Simulation summary

Fe2Ni2Tl (R-3m) by SevenNet-0 (machine-learned potential) → Hill shear modulus 28.13 GPa, polycrystalline Young's modulus (Hill) 77.44 GPa, elastic constant C11 190.8 GPa, elastic constant C12 102.1 GPa, elastic constant C13 94.53 GPa, elastic constant C33 91.77 GPa
Nb3Co4Cu (I4/mmm) by MACE-MPA-0 (machine-learned potential) → Hill shear modulus 57.21 GPa, polycrystalline Young's modulus (Hill) 156.4 GPa, elastic constant C11 264.8 GPa, elastic constant C12 115.7 GPa, elastic constant C13 199.0 GPa, elastic constant C33 265.4 GPa